Computed values

Formula	Symmetry	System	Method	Total boron spin population [electrons]	Total carbon spin population [electrons]	Total nitrogen spin population [electrons]
BN	F-43m	C on B's site next to a vacancy of B, charge -1, spin 1/2, about Cs symmetry	DD-PBE0 on HSE06 geometries	-0.01	0.00	1.01